Computed values

theta-TaN (space group P-6m2), Pd substituting for Ta, 25% Pd | rev-vdW-DF2 | density of states within about 0.4 eV of the Fermi level: 0.331 states/eV per atom